First-principles data

Crystal, Case, Functional, Remark, Result
a free-standing (110) film of 10 cation layers cut from monoclinic (P21/c) Hf0.5Zr0.5O2, "Hf and Zr in alternate planes, bare", r2SCAN+rVV10, not checked against measurements; the k-mesh can miss a band edge, "electron affinity (from the bulk band edge, face with the higher vacuum level) 1.86 eV; electron affinity (from the bulk band edge, face with the lower vacuum level) 1.78 eV"
free-standing (100) slab of nonpolar orthorhombic (Pbcn) ZrO2 with 6 cation layers, "planes indexed using lattice constants 5.0, 5.6, 5.2 Å, after adsorption of 2 H2O on each face of the 29 Å² cell", r2SCAN+rVV10, not checked against measurements; the Pbcn crystal isn't quite a minimum; sensitive to the arrangement of H; the k-mesh can miss a band edge, "electron affinity (from the bulk band edge, mean of both faces) 1.15 eV"
M-phase (P21/c) HfO2 (-101) film with 8 layers of metal ions and vacuum on both sides, "1×2 surface cell, no adsorbates", r2SCAN+rVV10, not checked against measurements; the k-mesh can miss a band edge, "electron affinity (from the bulk band edge, mean of both faces) 2.48 eV"